First-principles data

r²SCAN+rVV10 gives a ZrSn2Se4(0001) slab (R-3m) a surface formation energy of 0.1 J/m2.

r²SCAN predicts that a NaY2RuIrH12(01-18) slab (R3m) has a surface formation energy of 0.8 J/m2.

r²SCAN+U gives an AlWO4(31-1) slab (C2/m) a surface formation energy of 1.5 J/m2.

r²SCAN gives a Rb8Ta6O19(001) slab (I4/m) a surface formation energy of 0.4 J/m2.

r²SCAN gives an InN(11-21) slab (P6_3mc) a surface formation energy of 1.8 J/m2.

r²SCAN predicts that a Bi3Ti3O11(010) slab (P2/c) (remark: perhaps lowered by a distortion) has a surface formation energy of 0.8 J/m2.

r²SCAN gives the (10-10) surface of CdBe5Se6 (R3) a surface formation energy of 0.4 J/m2.

r²SCAN gives an ordered Sn0.5Ge0.5Te(111) slab (Cm) a surface formation energy of 0.2 J/m2.

r²SCAN predicts that a ScGa2RhO6(10-11) slab (R-3m) (remark: perhaps lowered by a distortion) has a surface formation energy of 1.6 J/m2.

r²SCAN+rVV10 gives the (301) surface of TiNb2 (P21/m) a surface formation energy of 2.7 J/m2.

r²SCAN+D4 predicts that an ordered Sb2Te0.5S2.5(011) slab (Pmn2_1) has a surface formation energy of 0.2 J/m2.

r²SCAN gives the (100) surface of AgBi3O6 (P21/c) a surface formation energy of 0.6 J/m2.

r²SCAN predicts that a Nb3CuB3(001) slab (Cmcm) has a surface formation energy of 2.9 J/m2.

r²SCAN+rVV10 gives the (101) surface of Ag2MgSiTe4 (I-4) a surface formation energy of 0.4 J/m2.

r²SCAN gives a Pt2GeP2S(001) slab (Pm) a surface formation energy of 1.3 J/m2.

r²SCAN gives the (112) surface of Y2TaReB8 (Pmc21) (remark: may be polar) a surface formation energy of 2.5 J/m2.

r²SCAN+rVV10 gives a TlSn2Br5(111) slab (P2_1/c) a surface formation energy of 0.2 J/m2.

r²SCAN predicts that a Si16BC14N(010) slab (Pmm2) has a surface formation energy of 3.1 J/m2.

r²SCAN gives the (100) surface of Fe3Ni3B2 (P21) a surface formation energy of 2.5 J/m2.

r²SCAN gives an ordered Ge0.25Si0.75C(114) slab (P-4m2) a surface formation energy of 3.1 J/m2.

r²SCAN predicts that a RbSnBi(112) slab (I-42d) has a surface formation energy of 0.2 J/m2.

r²SCAN gives a LuBO3(110) slab (C2/c) a surface formation energy of 1.0 J/m2.

r²SCAN+U predicts that a MgFeRhO4(110) slab (Imma) has a surface formation energy of 1.7 J/m2.

r²SCAN gives the (110) surface of Fe7Sn (Im-3m) a surface formation energy of 1.8 J/m2.

r²SCAN gives a Zn2Ge3O8(100) slab (P4_332) a surface formation energy of 1.2 J/m2.

r²SCAN gives a Cu3Ti-type Cu3Sn(121) slab a surface formation energy of 1.1 J/m2.

r²SCAN+rVV10 gives the (13-1) surface of Cs2TlP7 (Cm) a surface formation energy of 0.3 J/m2.

r²SCAN gives a Ca3FeN3(10-11) slab (P6_3/m) a surface formation energy of 1.1 J/m2.

r²SCAN gives a TaNb2B2(110) slab (P4/mbm) a surface formation energy of 3.4 J/m2.

r²SCAN predicts that a SrSm2Se4(110) slab (I-42d) has a surface formation energy of 0.7 J/m2.

r²SCAN gives the (11-23) surface of LiPd2Be13B2 (P-6m2) a surface formation energy of 1.7 J/m2.

r²SCAN gives a ZnMoN2(10-10) slab (P6_3mc) a surface formation energy of 2.0 J/m2.